Relaxed structures from a DFT study of Ni on Ti's site in SrTiO3 (I4/mcm)

They can include metastable forms and reference structures, such as a clean host or a free molecule. Learned potentials proposed many of the starting structures, and made any amorphous part.

A periodic cell (NiO78Sr26Ti25, charge -2, net moment 2 μB), relaxed in HSE06:
130
Lattice="11.0356 -5.5178 0 8.2767 8.2767 3.913 -2.7588 2.759 11.7386" pbc="T T T"
Ni 0.002 0 0.001
Sr 11.045 -2.76 1.911
Sr 2.746 0.034 1.9
Sr 8.283 0.015 1.927
Sr 5.515 2.79 1.914
O 8.165 -2.759 1.97
O 5.595 -0.008 1.99
O 11.122 -0.02 1.983
O 2.671 2.756 1.993
O 9.573 -4.246 3.867
Ti 8.285 -2.708 3.926
O 4.214 -1.498 3.874
O 9.734 -1.49 3.853
Ti 11.035 0.049 3.867
Ti 5.521 0.056 3.88
O 4.043 1.261 3.87
O 9.565 1.256 3.874
O 15.074 1.254 3.86
Ti 2.768 2.814 3.873
Ti 8.282 2.81 3.865
Ti 13.794 2.813 3.869
O 4.208 4.008 3.879
O 9.737 4.006 3.872
O 15.227 4.041 3.864
Ti 5.529 5.589 3.872
Ti 11.024 5.582 3.863
O 9.627 6.742 3.851
O 6.966 -1.324 3.995
O 12.49 -1.331 4.001
O 1.298 1.433 4.034
O 6.805 1.426 4.007
O 12.321 1.426 3.992
O 6.978 4.174 4.009
O 12.5 4.165 4.019
O 6.763 6.91 4.006
O 8.365 -2.778 5.845
Sr 2.766 0.041 5.847
Sr 13.79 0.036 5.838
Sr 5.52 2.795 5.845
Sr 11.038 2.79 5.839
Sr 16.583 2.81 5.833
Sr 8.281 5.588 5.816
Sr 13.817 5.555 5.838
Sr 11.019 -2.72 5.857
O 5.411 -0.01 5.893
Sr 8.274 0.016 5.864
O 10.95 -0.018 5.886
O 2.853 2.748 5.908
O 8.364 2.73 5.902
O 13.9 2.714 5.893
O 5.406 5.478 5.91
O 10.941 5.487 5.907
O 8.386 8.259 5.959
O 6.817 -1.46 7.747
Ti 11.026 0.038 7.785
Ti 5.528 0.051 7.804
O 1.454 1.276 7.782
O 6.966 1.28 7.789
O 12.494 1.275 7.767
Ti 2.763 2.813 7.789
Ti 8.282 2.814 7.78
Ti 13.792 2.803 7.78
O 1.304 4.037 7.783
O 6.822 4.029 7.787
O 12.34 4.021 7.772
Ti 5.523 5.573 7.784
Ti 11.048 5.57 7.782
O 6.968 6.779 7.787
Ti 8.287 8.333 7.768
Ti 8.252 -2.732 7.874
O 9.593 -1.318 7.876
O 4.206 1.434 7.908
O 9.732 1.428 7.906
O 15.256 1.421 7.926
O 4.058 4.182 7.938
O 9.577 4.179 7.915
O 15.089 4.182 7.89
O 9.743 6.933 7.938
O 8.183 -2.767 9.701
Sr 2.782 0.034 9.764
O 5.584 -0.004 9.789
Sr 8.282 -0.02 9.792
O 11.141 0.008 9.789
O 2.646 2.743 9.811
O 8.188 2.744 9.809
O 13.701 2.742 9.798
Sr -0.033 2.783 9.776
Sr 5.532 2.773 9.768
Sr 11.038 2.766 9.762
Sr 2.75 5.543 9.767
O 5.621 5.496 9.819
O 11.141 5.473 9.812
Sr 13.811 5.543 9.771
Sr 8.288 5.55 9.755
O 8.177 8.234 9.827
Sr 5.515 8.323 9.768
O 9.792 -1.401 11.681
Ti 5.587 -0.003 11.734
Ti 11.011 -0.041 11.692
O 4.037 1.316 11.692
O 9.588 1.319 11.697
Ti 2.798 2.769 11.694
Ti 8.298 2.789 11.692
Ti 13.765 2.77 11.698
O 4.213 4.048 11.696
O 9.728 4.05 11.7
O 15.251 4.047 11.663
Ti 5.536 5.56 11.694
Ti 11.049 5.564 11.695
O 4.082 6.808 11.691
O 9.595 6.792 11.682
Ti 8.288 8.324 11.691
O 6.913 -1.252 11.814
O 1.305 1.431 11.835
O 6.809 1.465 11.813
O 12.367 1.463 11.819
O 1.468 4.219 11.824
O 6.979 4.204 11.83
O 12.503 4.2 11.837
O 12.336 6.947 11.821
O 6.987 9.702 11.804
O 6.823 6.946 11.852
O 13.893 2.729 13.717
Sr 11.038 2.777 13.651
O 5.416 5.488 13.731
O 10.94 5.498 13.721
Sr 8.288 5.552 13.656
Sr 13.829 5.551 13.696
O 8.399 8.234 13.718
Sr 5.507 8.34 13.676

A periodic cell (NiO78Sr26Ti25, charge -1, net moment 1 μB), relaxed in HSE06:
130
Lattice="11.0356 -5.5178 0 8.2767 8.2767 3.913 -2.7588 2.759 11.7386" pbc="T T T"
Sr 11 -2.811 1.939
O 8.33 -2.669 1.904
O 5.528 -0.086 1.903
O 11.058 -0.102 1.9
Sr 2.686 -0.001 1.948
O 2.77 2.843 1.904
Sr 8.24 -0.008 1.968
Sr 5.474 2.767 1.973
O 4.124 1.347 3.799
O 9.649 1.347 3.796
O 6.885 1.44 3.784
O 12.405 1.439 3.775
O 15.167 1.351 3.815
O 9.609 6.894 3.844
O 6.901 6.968 3.829
O 9.629 -4.174 3.863
Ti 8.22 -2.769 3.94
O 4.222 -1.416 3.949
O 9.738 -1.409 3.935
O 6.974 -1.317 3.911
O 12.505 -1.316 3.934
Ti 5.46 -0.004 3.941
Ti 10.985 -0.006 3.937
O 1.371 1.454 3.856
Ti 2.712 2.762 3.949
Ti 8.221 2.757 3.942
Ti 13.741 2.758 3.938
O 4.229 4.123 3.926
O 9.72 4.12 3.947
O 15.236 4.111 3.944
O 6.974 4.19 3.929
O 12.47 4.193 3.925
Ti 5.502 5.548 3.947
Ti 10.967 5.538 3.916
O 8.277 -2.826 5.799
O 5.553 0.118 5.811
O 11.078 0.111 5.809
O 2.802 2.691 5.826
O 8.293 2.662 5.814
O 13.801 2.671 5.812
Sr 16.576 2.763 5.832
O 5.555 5.613 5.827
Sr 8.242 5.567 5.843
O 11.07 5.63 5.826
Sr 10.995 -2.772 5.863
Sr 2.709 0.005 5.878
Sr 8.232 -0.002 5.877
Sr 13.77 0 5.881
Sr 5.48 2.774 5.883
Sr 10.994 2.772 5.874
Sr 13.751 5.516 5.873
O 8.297 8.205 5.95
O 6.864 -1.416 7.695
O 9.638 -1.314 7.679
O 1.361 4.091 7.719
O 6.88 4.09 7.721
O 12.399 4.09 7.719
O 4.121 4.202 7.721
O 9.639 4.199 7.699
O 15.15 4.198 7.7
Ti 10.976 -0.001 7.846
O 12.501 1.331 7.847
O 4.224 1.437 7.846
O 9.747 1.438 7.838
O 15.259 1.435 7.838
Ti 13.742 2.755 7.848
Ti 10.974 5.515 7.846
Ti 8.223 8.269 7.78
Ti 8.219 -2.754 7.851
Ti 5.463 -0.006 7.853
O 1.469 1.343 7.868
O 6.984 1.338 7.858
Ti 2.706 2.762 7.862
Ti 8.219 2.76 7.859
Ti 5.467 5.523 7.863
O 6.971 6.847 7.901
O 9.747 6.946 7.884
O 8.299 -2.666 9.659
O 5.535 -0.095 9.727
O 11.045 -0.098 9.728
O 13.816 2.842 9.725
O 2.801 2.862 9.739
O 8.319 2.869 9.729
O 5.528 5.421 9.742
O 11.056 5.416 9.739
Sr 2.715 0.001 9.8
Sr 8.238 -0.037 9.821
Sr -0.066 2.748 9.802
Sr 5.48 2.754 9.805
Sr 10.998 2.756 9.8
Sr 2.715 5.518 9.801
Sr 8.243 5.531 9.793
Sr 13.752 5.513 9.796
Sr 5.49 8.28 9.78
O 8.33 8.364 9.791
O 4.134 1.331 11.643
O 9.641 1.332 11.623
O 1.364 1.435 11.624
O 6.892 1.423 11.61
O 12.389 1.42 11.637
O 4.114 6.846 11.63
O 6.877 6.948 11.635
O 12.394 6.96 11.606
Ni 8.274 -2.752 11.723
O 15.244 4.086 11.726
O 9.64 6.844 11.672
Ti 8.215 8.286 11.71
O 6.974 9.713 11.73
O 6.968 -1.365 11.759
O 9.682 -1.428 11.767
Ti 5.495 -0.03 11.768
Ti 10.969 -0.015 11.766
Ti 2.711 2.752 11.772
Ti 8.227 2.757 11.773
Ti 13.746 2.767 11.767
O 4.209 4.101 11.779
O 9.74 4.094 11.776
O 1.436 4.176 11.753
O 6.973 4.18 11.76
O 12.497 4.182 11.755
Ti 5.46 5.527 11.776
Ti 10.985 5.52 11.773
O 13.83 2.689 13.642
O 5.551 5.626 13.646
O 11.091 5.618 13.647
Sr 11.01 2.758 13.717
Sr 8.235 5.543 13.705
O 8.269 8.224 13.669
Sr 5.487 8.327 13.729
Sr 13.811 5.518 13.751

A periodic cell (NiO78Sr26Ti25), relaxed in HSE06:
130
Lattice="11.0356 -5.5178 0 8.2767 8.2767 3.913 -2.7588 2.759 11.7386" pbc="T T T"
Sr 11.006 -2.829 1.938
O 8.333 -2.703 1.926
O 5.562 -0.06 1.916
O 11.077 -0.057 1.92
O 2.796 2.817 1.916
Sr 2.682 0.001 1.95
Sr 8.256 -0.001 1.99
Sr 5.496 2.761 1.989
O 1.389 1.431 3.832
O 4.156 1.358 3.84
O 6.911 1.432 3.826
O 9.675 1.357 3.836
O 12.433 1.431 3.837
O 15.192 1.369 3.84
O 9.667 -4.165 3.852
Ti 8.238 -2.768 3.949
O 4.228 -1.405 3.933
O 9.743 -1.404 3.935
O 6.99 -1.336 3.921
O 12.511 -1.329 3.928
O 4.235 4.137 3.919
O 9.728 4.134 3.926
O 15.247 4.121 3.926
O 6.977 4.189 3.92
O 12.471 4.195 3.92
O 9.635 6.914 3.864
O 6.958 6.987 3.857
Ti 5.472 -0.004 3.956
Ti 10.999 -0.016 3.957
Ti 2.71 2.747 3.957
Ti 13.774 2.745 3.968
Ti 8.242 2.753 3.966
Ti 5.494 5.508 3.962
Ti 11.011 5.514 3.97
O 5.575 0.066 5.833
O 11.077 0.061 5.836
O 2.805 2.705 5.826
O 8.315 2.694 5.828
O 13.826 2.718 5.831
Sr 16.627 2.759 5.836
O 5.56 5.585 5.829
Sr 8.257 5.59 5.849
O 11.087 5.596 5.829
O 8.304 8.246 5.763
O 8.313 -2.806 5.858
Sr 11.009 -2.758 5.903
Sr 2.739 -0.005 5.902
Sr 8.252 -0.004 5.903
Sr 13.777 -0.001 5.902
Sr 5.497 2.76 5.903
Sr 11.013 2.757 5.899
Sr 13.777 5.513 5.901
O 4.147 4.186 7.746
O 9.667 4.189 7.739
O 6.912 -1.421 7.776
O 9.663 -1.339 7.775
O 1.464 1.345 7.826
O 6.987 1.347 7.842
O 12.505 1.347 7.839
O 4.229 1.418 7.836
O 9.751 1.423 7.837
O 15.259 1.425 7.833
O 1.391 4.1 7.754
O 6.904 4.101 7.752
O 12.424 4.108 7.755
O 15.184 4.192 7.765
O 6.986 6.871 7.821
O 9.739 6.952 7.815
Ti 8.239 -2.76 7.87
Ti 5.478 0.003 7.873
Ti 10.992 0.007 7.875
Ti 2.714 2.762 7.876
Ti 8.231 2.766 7.874
Ti 13.764 2.755 7.871
Ti 5.478 5.522 7.869
Ti 10.992 5.511 7.872
Ti 8.241 8.271 7.873
O 2.812 2.816 9.745
O 8.325 2.835 9.744
O 13.835 2.821 9.748
O 5.56 5.467 9.739
O 11.062 5.47 9.74
O 8.318 8.34 9.72
O 8.317 -2.714 9.797
O 5.557 -0.057 9.751
O 11.081 -0.058 9.753
Sr 2.742 0.002 9.819
Sr 8.25 -0.037 9.841
Sr -0.052 2.762 9.834
Sr 5.498 2.765 9.816
Sr 11.012 2.764 9.816
Sr 2.737 5.521 9.814
Sr 8.253 5.518 9.815
Sr 13.772 5.521 9.815
Sr 5.496 8.278 9.811
O 6.909 6.941 11.65
O 7.007 -1.396 11.742
O 9.689 -1.426 11.747
O 4.169 1.332 11.677
O 9.669 1.342 11.662
O 1.391 1.423 11.652
O 6.92 1.406 11.66
O 12.413 1.411 11.679
Ni -2.738 2.765 11.729
O 4.216 4.11 11.749
O 1.448 4.163 11.749
O 12.494 4.174 11.744
O 4.138 6.86 11.662
O 9.661 6.868 11.67
O 12.424 6.944 11.652
O 6.981 9.699 11.746
Ti 5.483 0 11.778
Ti 10.988 0.008 11.782
Ti 2.712 2.769 11.789
Ti 8.237 2.762 11.79
Ti 13.759 2.768 11.79
O 9.741 4.109 11.756
O 15.258 4.105 11.756
O 6.975 4.169 11.75
Ti 5.476 5.531 11.794
Ti 11.003 5.522 11.799
Ti 8.237 8.276 11.8
O 13.844 2.722 13.661
Sr 11.014 2.761 13.732
Sr 8.256 5.517 13.737
O 5.565 5.592 13.653
O 11.076 5.595 13.658
O 8.297 8.24 13.657
Sr 13.837 5.522 13.776
Sr 5.5 8.327 13.77

A periodic cell (NiO78Sr26Ti25), relaxed in HSE06:
130
Lattice="11.0356 -5.5178 0 8.2767 8.2767 3.913 -2.7588 2.759 11.7386" pbc="T T T"
Sr 10.997 -2.828 1.915
O 8.323 -2.703 1.903
O 5.555 -0.059 1.893
O 11.069 -0.055 1.896
Sr 2.673 0.001 1.927
O 2.787 2.817 1.893
Sr 8.247 0 1.966
Sr 5.487 2.761 1.966
O 9.659 -4.164 3.828
O 1.381 1.43 3.81
O 4.147 1.359 3.816
O 6.903 1.432 3.803
O 9.666 1.358 3.813
O 12.424 1.431 3.815
O 15.183 1.369 3.817
O 9.627 6.915 3.84
O 6.95 6.988 3.834
Ti 8.229 -2.768 3.926
O 4.218 -1.404 3.909
O 9.733 -1.404 3.91
O 6.981 -1.336 3.898
O 12.502 -1.329 3.905
Ti 5.463 -0.004 3.933
Ti 10.99 -0.016 3.934
Ti 2.701 2.748 3.933
Ti 13.765 2.746 3.945
Ti 8.233 2.754 3.943
O 4.226 4.138 3.895
O 9.719 4.135 3.902
O 15.238 4.122 3.901
O 6.968 4.189 3.897
O 12.462 4.195 3.897
Ti 5.485 5.508 3.938
Ti 11.002 5.515 3.947
O 8.296 8.247 5.739
O 8.305 -2.805 5.835
O 5.565 0.066 5.809
O 11.068 0.061 5.813
O 2.797 2.706 5.803
O 8.308 2.695 5.805
O 13.818 2.719 5.808
Sr 16.618 2.759 5.812
O 5.551 5.585 5.805
Sr 8.248 5.591 5.826
O 11.077 5.596 5.806
Sr 11 -2.757 5.88
Sr 2.73 -0.004 5.878
Sr 8.243 -0.003 5.879
Sr 13.768 -0.001 5.879
Sr 5.489 2.76 5.879
Sr 11.005 2.758 5.875
Sr 13.768 5.514 5.878
O 1.383 4.101 7.731
O 6.896 4.102 7.728
O 12.416 4.109 7.731
O 4.139 4.186 7.724
O 9.659 4.189 7.717
O 15.175 4.192 7.743
Ti 8.23 -2.759 7.847
O 6.904 -1.42 7.753
O 9.655 -1.338 7.752
Ti 5.469 0.003 7.85
O 1.455 1.346 7.801
O 6.977 1.348 7.817
O 12.496 1.348 7.815
O 4.219 1.418 7.813
O 9.742 1.423 7.814
O 15.25 1.425 7.81
Ti 13.755 2.756 7.848
Ti 5.469 5.522 7.846
Ti 10.983 5.512 7.849
O 6.977 6.872 7.797
O 9.73 6.952 7.792
Ti 10.983 0.007 7.851
Ti 2.705 2.763 7.853
Ti 8.222 2.766 7.851
Ti 8.232 8.272 7.85
O 5.549 -0.056 9.727
O 11.072 -0.058 9.729
O 2.802 2.816 9.722
O 8.316 2.834 9.72
O 13.825 2.821 9.725
O 5.552 5.468 9.716
O 11.054 5.472 9.717
O 8.308 8.34 9.697
O 8.307 -2.714 9.774
Sr 2.733 0.003 9.796
Sr 8.241 -0.036 9.818
Sr -0.061 2.763 9.811
Sr 5.489 2.766 9.793
Sr 11.003 2.764 9.792
Sr 2.728 5.522 9.791
Sr 8.245 5.518 9.792
Sr 13.763 5.521 9.792
Sr 5.487 8.278 9.788
O 9.661 1.343 11.638
O 1.383 1.423 11.63
O 6.911 1.406 11.638
O 4.13 6.86 11.639
O 6.901 6.941 11.627
O 9.653 6.869 11.647
O 12.416 6.945 11.63
Ni 8.289 -2.752 11.706
O 6.998 -1.396 11.719
O 9.681 -1.426 11.723
O 4.16 1.333 11.654
O 12.405 1.411 11.657
O 4.207 4.111 11.725
O 9.732 4.11 11.732
O 15.249 4.105 11.732
O 1.439 4.163 11.726
O 6.966 4.169 11.727
O 12.485 4.174 11.721
O 6.972 9.699 11.723
Ti 5.474 0 11.754
Ti 10.979 0.009 11.759
Ti 2.703 2.77 11.766
Ti 8.228 2.763 11.767
Ti 13.75 2.769 11.767
Ti 5.468 5.532 11.771
Ti 10.993 5.523 11.776
Ti 8.228 8.277 11.777
O 13.835 2.722 13.638
O 5.556 5.592 13.63
O 11.066 5.595 13.635
O 8.29 8.241 13.634
Sr 11.005 2.762 13.708
Sr 8.247 5.518 13.714
Sr 5.49 8.327 13.747
Sr 13.828 5.522 13.753

A periodic cell (NiO78Sr26Ti25, charge -2, net moment 2 μB), relaxed in HSE06:
130
Lattice="11.0356 -5.5178 0 8.2767 8.2767 3.913 -2.7588 2.759 11.7386" pbc="T T T"
Sr 11.03 -2.794 1.938
O 8.293 -2.632 1.908
O 5.533 -0.081 1.905
O 11.06 -0.092 1.893
Sr 2.707 -0.005 1.931
O 2.787 2.871 1.908
Sr 8.25 -0.009 1.956
Sr 5.492 2.76 1.963
O 9.6 -4.208 3.832
O 4.081 1.288 3.796
O 9.607 1.29 3.795
O 15.101 1.28 3.807
O 1.332 1.459 3.831
O 6.855 1.454 3.784
O 12.362 1.463 3.776
O 9.643 6.766 3.825
O 6.775 6.912 3.807
Ti 8.231 -2.756 3.932
O 4.259 -1.457 3.942
O 9.77 -1.45 3.923
O 7.002 -1.295 3.932
O 12.519 -1.303 3.928
Ti 5.469 0.002 3.93
Ti 10.991 0.003 3.929
Ti 2.754 2.799 3.93
Ti 8.231 2.763 3.931
Ti 13.746 2.766 3.926
O 4.227 4.03 3.935
O 9.769 4.04 3.943
O 15.264 4.076 3.937
O 6.999 4.189 3.929
O 12.535 4.198 3.925
Ti 10.968 5.531 3.895
Ti 5.524 5.585 3.923
O 8.295 -2.834 5.798
Sr 11.015 -2.768 5.849
O 5.552 0.123 5.809
O 11.076 0.108 5.803
O 2.786 2.676 5.825
O 8.298 2.657 5.813
O 13.821 2.662 5.811
Sr 16.576 2.763 5.842
O 5.535 5.587 5.833
Sr 8.251 5.564 5.841
O 11.093 5.601 5.835
Sr 2.718 0.018 5.856
Sr 8.239 0.001 5.871
Sr 13.787 0.006 5.866
Sr 5.488 2.787 5.869
Sr 11.008 2.772 5.865
Sr 13.77 5.515 5.859
O 8.292 8.188 5.924
O 6.844 -1.437 7.696
O 9.618 -1.28 7.686
O 1.333 4.067 7.704
O 6.859 4.059 7.717
O 12.382 4.053 7.722
O 4.093 4.226 7.73
O 9.618 4.223 7.696
O 15.132 4.224 7.692
Ti 5.469 0.002 7.842
Ti 10.992 0 7.839
O 12.541 1.306 7.836
O 4.253 1.475 7.836
O 9.78 1.468 7.83
O 15.297 1.462 7.834
Ti 2.718 2.769 7.846
Ti 8.231 2.76 7.847
Ti 13.755 2.758 7.838
Ti 5.489 5.538 7.843
Ti 10.991 5.52 7.822
Ti 8.254 8.297 7.75
Ti 8.231 -2.757 7.858
O 1.5 1.317 7.865
O 7.02 1.312 7.856
O 7 6.812 7.879
O 9.778 6.963 7.868
O 8.299 -2.654 9.667
O 5.518 -0.07 9.716
O 11.065 -0.076 9.711
O 2.781 2.876 9.73
O 8.323 2.873 9.721
O 13.843 2.854 9.716
O 5.539 5.43 9.738
O 11.07 5.415 9.732
Sr 2.729 -0.005 9.788
Sr 8.255 -0.03 9.813
Sr -0.047 2.75 9.797
Sr 5.484 2.761 9.787
Sr 11.007 2.756 9.786
Sr 2.738 5.516 9.793
Sr 8.257 5.537 9.776
Sr 13.766 5.516 9.785
Sr 5.509 8.282 9.772
O 8.32 8.365 9.781
O 4.068 1.345 11.621
O 9.611 1.336 11.617
O 1.336 1.471 11.629
O 6.84 1.502 11.608
O 12.383 1.489 11.602
O 4.105 6.833 11.629
O 9.628 6.822 11.644
O 6.857 6.99 11.639
O 12.375 6.997 11.604
Ni 8.279 -2.754 11.711
O 15.289 4.069 11.74
O 7.02 4.24 11.75
Ti 10.999 5.514 11.749
Ti 8.235 8.287 11.7
O 7.017 9.746 11.75
O 9.803 -1.396 11.759
O 6.935 -1.223 11.756
Ti 5.534 -0.051 11.763
Ti 11.005 -0.042 11.758
Ti 2.745 2.721 11.756
Ti 8.246 2.744 11.757
Ti 13.753 2.753 11.753
O 4.254 4.084 11.768
O 9.778 4.081 11.765
O 1.497 4.247 11.752
O 12.546 4.232 11.75
Ti 5.486 5.513 11.76
O 13.805 2.653 13.633
O 5.556 5.621 13.644
O 11.098 5.614 13.638
Sr 11.017 2.758 13.696
Sr 8.248 5.534 13.688
Sr 13.801 5.523 13.72
O 8.312 8.186 13.658
Sr 5.493 8.309 13.704
